Mo(110), with half a layer of O in threefold hollows (2×1), surface Mo atom (bonded to O and 10 Mo, and to N of the adsorbate; 1.1 Å below the adsorbate-free surface's top heavy atom) beside the adsorbed product of the step NH3 → NH2* + H* (NH3 dissociates at a bond to H), coverage 0.89 per nm²; r2SCAN on r2SCAN+rVV10 geometries (remark: the product may have lower forms); initial-state Bader charge of Mo (no core hole) 0.60 e; atoms-in-molecules (AIM) charge on Mo with the core vacancy present and its charge counted 0.14 e